Simulation summary

Crystal, Space group, Theory, Result
calcium scandium ruthenium hydride CaScRuH6, F-43m, r2SCAN meta-GGA, formation energy -0.6 eV/atom
Cu3Si5P8, C2, "PBEsol, quasi-harmonic to first order", mean linear thermal expansion at 300 K by PBEsol 4.5 10⁻⁶/K; mean linear thermal expansion from 300 to 1000 K by PBEsol 5.7 10⁻⁶/K; mean Grüneisen parameter at 300 K by PBEsol 0.70; thermal pressure coefficient at 300 K by PBEsol 1.37 MPa/K
thorium rhodium germanide ThRh2Ge2, I4/mmm, DFT (PBEsol), phonon-limited resistivity at 300 K along the best direction 18.12 μΩ cm; ratio of the highest to the lowest resistivity by direction 2.19; phonon-limited resistivity at 77 K by Ziman's formula 4.72 μΩ cm; rise of the phonon-limited resistivity with temperature at 300 K 0.36 % per K; Drude lifetime of the electrons at 300 K 11.4 fs; plasma energy in PBEsol 3.89 eV
thallium hafnium selenide TlHf2Se6, Immm, r2SCAN+rVV10, share of sunlight that a flat surface absorbs 57 %; plasmonic quality −ε1/ε2 at 633 nm 0.00; reflectance at 633 nm 42 %; transmittance of daylight through a film 200 nm thick 2 %; contrast of the reflectance between polarisations at 633 nm 32 points
potassium magnesium selenide K2MgSe2, Ibam, r2SCAN+rVV10, static dielectric constant 7
tungsten ruthenium boride WRuB2, Amm2, r2SCAN meta-GGA, volume 10 Å³/atom
AgInSiS4, I-4, r2SCAN meta-GGA, volume 24 Å³/atom
lithium barium antimonide LiBaSb, P6_3/mmc, r2SCAN meta-GGA, formation energy -1.1 eV/atom
IBrCl, P2_1/c, rev-vdW-DF2, formation energy -0.1 eV/atom
niobium copper germanide Nb4CuGe3, I4/mcm, r2SCAN meta-GGA, magnetic moment 0.0 μB/atom
Al3BS6, P1, r2SCAN meta-GGA, calculated least direct gap 3.41 eV
InTi2Si2N5, R-3m, r2SCAN+rVV10, "highest plasma frequency of any direction 6.50 eV; root-mean-square Fermi velocity 8.27 10⁵ m/s; resistivity times mean free path 17.4 10⁻¹⁶ Ω m²; resistivity times mean free path, along the best axis 11.8 10⁻¹⁶ Ω m²; spin polarisation of the current, negative for the minority spin 0.0 %"